DFT results

crystal & space group & system & theory & remark & result \\
\hline
Mo & Im-3m & Ti_Mo-B_i pair, 108-atom host supercell & PBEsol on rescaled r2SCAN geometries & not checked against measurements; the interaction reaches far, so further shells and periodic images may matter & binding energy (of the most stable configuration found, positive if they attract) 0.084 eV \\
tetragonal GeO$_{2}$ & - & N$_{\mathrm{O}}$-N$_{\mathrm{O}}$ pair, charge +2, C1 symmetry, local vibrational mode: the only one found about its light atoms, mainly a stretch of N-N & PBEsol at r2SCAN's lattice & its lab check passed, but had no case like this & harmonic wavenumber 1592 cm-1 \\